compound, system, functional, remark, result
α-cristobalite SiO2(101) with 4.9 single Si-OH groups per nm², "reaction O-InMe2* + NH3 → O-InMe(NH2)* + CH4 (co-reactant's ligand exchange; following O-H* + InMe3 → O-InMe2* + CH4; the grafted In is bonded to one O and one OH of the surface), periodic surface cell, 1.63 nm²", transition-state theory on ωB97M-V//r2SCAN+rVV10 with a CCSD(T) cluster correction, r2SCAN+rVV10 missed its lab check on barriers, "log10 k (s⁻¹) for barrier crossing from the adsorbed state, 400 °C 2.6"
diamond cubic elemental silicon, "(H_i–S_Si) defect complex, μ_tot(q = +1) = 0 μB, μ_tot(q = 0) = 1 μB", DD-r2SCAN, depends on the cell's size; such values missed their lab check, emission linewidth at 0 K for electron capture by the +1 charge state 0.06 eV; PL band width W(0 K) for hole capture by the 0 state 0.08 eV
Zn/Hf co-doped rocksalt GaN with 16.7% Zn and 16.7% Hf on the cation sites, "fully relaxed, single Ga32Zn8Hf8N48 SQS", GGA-PBEsol, the same calculation in r2SCAN+rVV10 missed its lab check, relative energy with respect to the wurtzite phase 499.6 meV per formula unit
Si27C18O45H54 model of porous organosilicate glass (SiCOH) with two methyls for every three silicon atoms, "one He atom, at the saddle point of the hop through one cell's limiting aperture, centered 2.55 Å from the closest atom of the undeformed glass, nearest contact He–H 2.63 Å", r2SCAN+rVV10, the glass is a bond-switching model, net atomic charge on He (Bader) -0.01 e; largest single-atom displacement of the glass network 0.08 Å; strain energy E_strain of the host glass 0.00 eV
a free-standing (111) film of 5 cation layers cut from monoclinic (P21/c) ZrO2, "at +3% biaxial strain, bare", r2SCAN+rVV10, not checked against measurements, "cation-plane spacing d(1–2), numbered from the outermost plane, mean of top and bottom 2.759 Å; cation-plane spacing d(2–3), numbered from the outermost plane, mean of top and bottom 2.771 Å"
amorphous InGaZnO4 of low density (4.75 g/cm³), "O atom (bonded to 2 Ga and 1 Zn at 1.89 to 1.96 Å), defect-free, quenched sample 5", r²SCAN, such values missed their lab check; a learned potential made the glass, C_Q (e²qQ/h) of ¹⁷O 3.25 MHz; η (EFG) 0.70
silyl-transfer reaction MoO2Cl2 + Si2H6 → MoO2(SiH3)Cl + SiH3Cl in the gas phase, -, ωB97X-D3(BJ), -, "Mo–Cl bond distance (reacting bond, first reactant) 2.24 Å; Mayer's bond order for the reacting molybdenum-chlorine bond in the first-listed reactant 1.00; Hirshfeld stockholder charge of the first reactant's molybdenum atom 0.89 e; Si-Si bond length (reacting bond, second reactant) 2.33 Å; Mayer bond order of the reacting Si–Si bond in the second reactant 0.95; partial atomic charge (Hirshfeld) on the reacting silicon of the second reactant 0.2 e"
the reaction cyclo[CH(O)CHCHCHCHCH]* + O* → cyclo[CCHCH(O)CHCHCH]* + OH* on Ru(0001), -, harmonic transition-state theory on r2SCAN+rVV10//rev-vdW-DF2, the same calculation in rev-vdW-DF2 missed its lab check on barriers, "log10 of the forward rate constant in s⁻¹ at 200 °C, per site at unit coverages -5.4; log10 of the forward rate constant in s⁻¹ at 300 °C, per site at unit coverages -2.2; log10 of the forward rate constant in s⁻¹ at 400 °C, per site at unit coverages 0.1; base-10 logarithm of the per-site reverse rate constant in s⁻¹ at 300 °C and unit coverages 6.5"